Computed values

optB86b-vdW predicts that orthorhombic PtAgCuZn (Pmm2) has a N(E) within ~0.2 eV of E$_{F}$ of 0.295 states/eV per atom and an average Fermi velocity of 8.621 10⁵ m/s. optB86b-vdW gives the (001) facet of tetragonal Ru$_{2}$Al$_{3}$ (I4/mmm) (film 7.1 angstroms in thickness) (remark: doubtful) a N(E) within ~0.2 eV of E$_{F}$ of 0.222 states/eV per atom. PBEsol gives monoclinic FeCo$_{4}$ (C2/m) a N(E) within ~0.2 eV of E$_{F}$ of 1.004 states/eV per atom, a degree of spin polarisation around E$_{F}$ of -65.37 % and a max. atomic spin moment m$_{s}$ of 2.480 μ_B. PBEsol predicts that the (11$\bar{2}$0) facet of hexagonal TiTaSi$_{2}$ (P$\bar{6}$m2) (film 5.8 angstroms in thickness) has a N(E) within ~0.2 eV of E$_{F}$ of 0.775 states/eV per atom. PBE+D3(BJ) predicts that a sheet of SnCuO2 (P4mm) (3 layers) (remark: doubtful) has a N(E) within ~0.2 eV of E$_{F}$ of 0.349 states/eV per atom. LDA predicts that a (110)-oriented film of Rh (rhodium) (thickness ≈ 8 Å, Fe substituted for the outermost Rh) has a N(E) within ~0.2 eV of E$_{F}$ of 1.457 states/eV per atom, a degree of spin polarisation around E$_{F}$ of -11.95 % and a max. atomic spin moment m$_{s}$ of 2.915 μ_B. r²SCAN predicts that the (100) facet of monoclinic Mo$_{2}$CoS$_{4}$ (C2/m) (film 11.3 angstroms in thickness) has a N(E) within ~0.2 eV of E$_{F}$ of 0.538 states/eV per atom. WC predicts that C54 TiSi2 (Fddd) has a N(E) within ~0.2 eV of E$_{F}$ of 0.377 states/eV per atom. rev-vdW-DF2 gives the (10$\bar{1}$0) facet of trigonal LiAuSn$_{2}$ (P$\bar{3}$m1) (film 11.3 angstroms in thickness) a N(E) within ~0.2 eV of E$_{F}$ of 0.392 states/eV per atom. PW91 gives orthorhombic TaWMo$_{2}$ (Cmm2) a N(E) within ~0.2 eV of E$_{F}$ of 0.448 states/eV per atom and an average Fermi velocity of 6.878 10⁵ m/s. PBEsol gives the (11$\bar{2}$0) facet of hexagonal HfNbC$_{2}$ (P$\bar{6}$m2) (film 6.4 angstroms in thickness) a N(E) within ~0.2 eV of E$_{F}$ of 0.616 states/eV per atom. r²SCAN predicts that the (010) facet of monoclinic Cu$_{2}$Al$_{3}$ (C2/m) (film 8.7 angstroms in thickness) has a N(E) within ~0.2 eV of E$_{F}$ of 0.328 states/eV per atom. PBEsol+SOC predicts that a (101)-oriented film of Hg (mercury) (thickness ≈ 12 Å, Zn substituted for the outermost Hg) has a N(E) within ~0.2 eV of E$_{F}$ of 0.269 states/eV per atom. PBEsol predicts that the (101) facet of tetragonal CuO (cupric oxide) (P4$_{2}$/mmc) (film 7.7 angstroms in thickness) has a N(E) within ~0.2 eV of E$_{F}$ of 0.717 states/eV per atom. PBEsol predicts that the (110) surface of HfTi2N2O (I4mm) (6.5 Å film) has a N(E) within ~0.2 eV of E$_{F}$ of 0.495 states/eV per atom. PBEsol gives the (110) facet of Heusler TiFe$_{2}$Sn (film 6.3 angstroms in thickness) a N(E) within ~0.2 eV of E$_{F}$ of 1.046 states/eV per atom, a degree of spin polarisation around E$_{F}$ of -56.70 % and a max. atomic spin moment m$_{s}$ of 1.581 μ_B. PBEsol gives a (001)-oriented film of Fe (iron) (~14 Å thick) (remark: doubtful) a N(E) within ~0.2 eV of E$_{F}$ of 1.196 states/eV per atom, a degree of spin polarisation around E$_{F}$ of -16.07 % and a max. atomic spin moment m$_{s}$ of 2.569 μ_B. r²SCAN+rVV10 gives the (110) facet of tetragonal PtNi$_{3}$Al$_{4}$ (P4/mmm) (film 6.1 angstroms in thickness) a N(E) within ~0.2 eV of E$_{F}$ of 0.441 states/eV per atom. vdW-DF-cx predicts that the (001) surface of PdNi (Pmmn) (5.4 Å film) has a N(E) within ~0.2 eV of E$_{F}$ of 1.904 states/eV per atom, a degree of spin polarisation around E$_{F}$ of -84.49 % and a max. atomic spin moment m$_{s}$ of 0.883 μ_B. PBE gives a (110)-oriented film of TaC (tantalum carbide) (thickness ≈ 10 Å, Nb substituted for the outermost Ta) a N(E) within ~0.2 eV of E$_{F}$ of 0.365 states/eV per atom. PBE gives the (10$\bar{1}$0) facet of trigonal AuAgSn$_{2}$ (P$\bar{3}$m1) (film 3.7 angstroms in thickness) a N(E) within ~0.2 eV of E$_{F}$ of 0.487 states/eV per atom. PBE+D3 predicts that a 2D slab of rhombohedral InSbTe$_{3}$ (R3m) (layer count 3) (remark: doubtful) has a N(E) within ~0.2 eV of E$_{F}$ of 0.145 states/eV per atom. PBEsol gives the (100) facet of orthorhombic La$_{3}$Pb$_{7}$ (Cmmm) (film 4.8 angstroms in thickness) (remark: doubtful) a N(E) within ~0.2 eV of E$_{F}$ of 0.952 states/eV per atom. RPBE predicts that the (100) surface of W2Ni (I4/mmm) (8.0 Å film) has a N(E) within ~0.2 eV of E$_{F}$ of 0.951 states/eV per atom.